DFT results

Crystal & Space group & System & Method & Computed bandgap [eV] \\
\hline
Ru2Cu5Al5 & R3 & (0001) biaxial strain, ε_∥ = +2%, ε_⊥ = 0 & AM05 & 0.0 \\